formula; space group; theory; remark; highest optical phonon frequency at Γ [cm⁻¹]
Sc4HfAl2; R-3m; PET-OMAD-S (machine-learned potential); without LO-TO splitting; 288
LaBiO2Te; I4mm; DFT (PBEsol); without LO-TO splitting; 410
Ru2IrO6; P-3m1, trigonal; DFT (PBEsol); without LO-TO splitting; 599
RaCa2Sb2; P-3m1; N12; without LO-TO splitting; 171